Computed values

Compound  Case  Theory  Result
aqueous-phase [Co(C6H6O7)(H2O)3]  octahedral, quartet, ligand bound by 1 alcohol OH and 2 carboxyl O, protonated at carboxyl O and coordinated alcohol O; ligand, in any protonation state: citrate  ωB97M-V/SMD//B3LYP-D4 with no outer waters  Wiberg index of the cobalt–carboxyl oxygen bond 0.20; Wiberg bond order from Co to the ligand's alcohol OH 0.14; Co–O_w Wiberg bond index (min) 0.14; greatest Co–O_w Wiberg index among the water ligands 0.15
aqueous [Co(C4H4O5)(H2O)3]  octahedral, quartet, ligand bound by 1 alcohol OH and 2 carboxyl O, protonated at coordinated alcohol O; ligand, in any protonation state: L-malate  ωB97M-V/SMD//B3LYP-D4 with no outer waters  Wiberg index of the cobalt–carboxyl oxygen bond 0.20; Wiberg bond order from Co to the ligand's alcohol OH 0.13; Co–O_w Wiberg bond index (min) 0.13; greatest Co–O_w Wiberg index among the water ligands 0.16
aqueous-phase [Co(C3H6NO2)(H2O)4]+  octahedral, quartet, ligand bound by 1 amine N and 1 carboxyl O; ligand, in any protonation state: β-alaninate  ωB97M-V/SMD//B3LYP-D4 with no outer waters  Wiberg index of the cobalt–carboxyl oxygen bond 0.21; Wiberg index of the cobalt–amine nitrogen bond 0.23; Wiberg bond index for Co–O(aqua) 0.14